Calculated properties

MACE-MPA-0 (machine-learned potential) gives a sheet of InNbS3 (under an in-plane biaxial strain of +1.5%) a strain-induced change in total energy of 2.312 meV atom⁻¹ and a mean in-plane stress (σxx + σyy)/2 (negative in compression) of 0.998 N/m.

PET-MAD-S 1.6 (machine-learned potential) predicts that LaAlO3 (lanthanum aluminate) (space group I4/mcm) (under uniaxial strain of +2% in the [001] direction) has a strain-induced change in total energy of 3.132 meV atom⁻¹ and an applied uniaxial stress (σ > 0 for tension) of 4.561 GPa.

Vashishta (force field) predicts that moganite (silica) (under uniaxial strain of -1% in the [001] direction) has a strain-induced change in total energy of 0.230 meV atom⁻¹ and an applied uniaxial stress (σ > 0 for tension) of -0.612 GPa.

CHGNet 0.3.0 (machine-learned potential) predicts that MnFe4B2P (space group I4/mcm) (-4.5% biaxial strain in the (100) plane) has a strain-induced change in total energy of 15.87 meV atom⁻¹ and a direction-averaged in-plane stress σip (positive for tension) of -5.772 GPa.

RPBE gives MoSi6W2 (space group C222) (biaxial ε∥ = +2%, (001) plane) a strain-induced change in total energy of 12.77 meV atom⁻¹ and a direction-averaged in-plane stress σip (positive for tension) of 7.202 GPa.

PBE gives CSnTeZn (space group I2_12_12_1) (biaxial ε∥ = -2%, (001) plane) a strain-induced change in total energy of 7.217 meV atom⁻¹ and a direction-averaged in-plane stress σip (positive for tension) of -2.613 GPa.

SevenNet-0 (machine-learned potential) predicts that O6Pb2SSe (space group Pm) (+2% (010) biaxial strain, out-of-plane dimension fixed) has a strain-induced change in total energy of 3.257 meV atom⁻¹ and a direction-averaged in-plane stress σip (positive for tension) of 1.477 GPa.

PET-OMat-S (machine-learned potential) gives YHf2Ta (space group Pmm2) (-2.4% biaxial strain in the (001) plane, other dimensions held) a strain-induced change in total energy of 18.71 meV atom⁻¹ and a direction-averaged in-plane stress σip (positive for tension) of -5.675 GPa.

MACE-MPA-0 (machine-learned potential) predicts that Ni3Fe (space group C2/m) (+1% biaxial strain in the (001) plane, other dimensions held) has a strain-induced change in total energy of 2.968 meV atom⁻¹ and a direction-averaged in-plane stress σip (positive for tension) of 4.141 GPa.

PET-MAD-S 1.6+D3(BJ) (machine-learned potential) gives HgPSe3 (space group C2/m) (+2% (001) biaxial strain, out-of-plane dimension fixed) a strain-induced change in total energy of 5.516 meV atom⁻¹ and a direction-averaged in-plane stress σip (positive for tension) of 1.672 GPa.

PET-OMat-S (machine-learned potential) predicts that Ag2BrCl (space group R-3m) (biaxial ε∥ = -1.5%, (0001) plane) has a strain-induced change in total energy of 1.384 meV atom⁻¹ and a direction-averaged in-plane stress σip (positive for tension) of -0.621 GPa.

MACE-MPA-0 (machine-learned potential) gives GeSb8Si5 (space group Pm) (under uniaxial strain of +3% in the [100] direction) a strain-induced change in total energy of 1.623 meV atom⁻¹ and an applied uniaxial stress (σ > 0 for tension) of 0.523 GPa.

PET-OMAD-S (machine-learned potential) gives CaGe2Pd2 (space group I4/mmm) (biaxial ε∥ = -1.5%, (001) plane) a strain-induced change in total energy of 2.806 meV atom⁻¹ and a direction-averaged in-plane stress σip (positive for tension) of -1.520 GPa.

r2SCAN+rVV10 gives molybdenum trioxide-II (space group P2_1/m) (under uniaxial strain of -0.8% in the [010] direction) a strain-induced change in total energy of 0.593 meV atom⁻¹ and an applied uniaxial stress (σ > 0 for tension) of -1.896 GPa.

PET-MAD-S 1.6 (machine-learned potential) predicts that GeScSiV (space group Pmc2_1) (-2.4% (100) biaxial strain, out-of-plane dimension fixed) has a strain-induced change in total energy of 17.09 meV atom⁻¹ and a direction-averaged in-plane stress σip (positive for tension) of -7.569 GPa.

PBEsol gives BaSb2 (space group P2_1/m) (under uniaxial strain of +1.2% in the [001] direction) a strain-induced change in total energy of 0.339 meV atom⁻¹ and an applied uniaxial stress (σ > 0 for tension) of 0.258 GPa.

MACE-MPA-0 (machine-learned potential) gives FeCoPtNi (space group Pmmm) (+0.75% uniaxial strain along [010]) a strain-induced change in total energy of 0.349 meV atom⁻¹ and an applied uniaxial stress (σ > 0 for tension) of 1.172 GPa.

AM05 predicts that a sheet of MoSeTe (under an in-plane biaxial strain of -1.5%) has a strain-induced change in total energy of 6.540 meV atom⁻¹ and a mean in-plane stress (σxx + σyy)/2 (negative in compression) of -2.124 N/m.

PBEsol predicts that Bi4BrNO4 (space group C2/m) (under uniaxial strain of -4.5% in the [010] direction, other dimensions fixed) has a strain-induced change in total energy of 18.72 meV atom⁻¹ and an applied uniaxial stress (σ > 0 for tension) of -7.398 GPa.

rev-vdW-DF2 predicts that h-BN (space group P63/mmc) (-0.8% uniaxial strain along [0001]) has a strain-induced change in total energy of 0.152 meV atom⁻¹ and an applied uniaxial stress (σ > 0 for tension) of -0.304 GPa.

LDA predicts that GeMoSi (space group I4mm) (+2.4% (001) biaxial strain, out-of-plane dimension fixed) has a strain-induced change in total energy of 23.06 meV atom⁻¹ and a direction-averaged in-plane stress σip (positive for tension) of 10.76 GPa.

PET-OMAD-S (machine-learned potential) gives Ba3HfO9Zr2 (space group Cmmm) (biaxial ε∥ = +1%, (001) plane) a strain-induced change in total energy of 3.055 meV atom⁻¹ and a direction-averaged in-plane stress σip (positive for tension) of 3.306 GPa.

PET-MAD-S 1.6 (machine-learned potential) gives a sheet of Pb3GeSSe2Te (+1.5% uniaxial strain along a shortest lattice vector) a strain-induced change in total energy of -1.599 meV atom⁻¹ and a uniaxial membrane stress (negative in compression) of 0.336 N/m.

PET-OMAD-S (machine-learned potential) gives MgO2Zn (space group Cmmm) (biaxial ε∥ = -1.6%, (001) plane) a strain-induced change in total energy of 2.342 meV atom⁻¹ and a direction-averaged in-plane stress σip (positive for tension) of -1.847 GPa.